Calculated properties

cubic InP [No. 216], $\mathrm{Zr_{In}}$, defect charge of +1
functional: DFT (r2SCAN)
remark: such values missed their lab check, which had only other elements; one k-point can split like atoms by about 0.3 eV
mean initial-state P 2p binding energy shift of 4 atoms at 2.5 Å from the defect centre, relative to the pristine crystal: 0.13 eV
mean initial-state In 3d binding energy shift of 12 atoms at 4.2 Å from the defect centre, relative to the pristine crystal: 0.32 eV